Simulation summary

Within HSE06, Ti₅Ru (Cmmm, #65) is found to have a calculated energy gap of 0.00 eV.